Computed values

Co3Al4 in C2/m
functional: MACE-MPA-0 (machine-learned potential)
cell volume per atom: 14 Å^3/atom

SnSi3Ge4 in P-43m
functional: AM05
cell volume per atom: 23 Å^3/atom

Mg2GeSiN4 in Pc
functional: DFT (PBE)
cell volume per atom: 11 Å^3/atom

CdPSe3 in R-3
functional: DFT-LDA
cell volume per atom: 23 Å^3/atom